compound & system & functional & remark & IR intensity per cell from the dynamic dipole normal to the surface [km/mol] \\
\hline
α-cristobalite SiO2(101) with 4.9 single silanols per nm² & band of the O-H stretch of hydrogen-bonded OH bonded to Si (one mode per cell) at the reacting site after the step Ta-O-H* + HfCl4 → Ta-O-HfCl3* + HCl (earlier: TaCl5 binds at O-H and loses Cl as HCl, then H2O replaces the grafted group's Cl with OH, releasing HCl (four times)), 1.6 nm² cell & GGA-PBEsol & not checked against measurements; the product may have lower forms & 240 \\